According to ωB97M-V without VV10//ωB97X-D3(BJ), gaseous GeMe3(NH2) (name: aminotrimethylgermane) (remark: not checked against measurements) has an electronic contribution to the mean static polarizability of 11.8 Å³.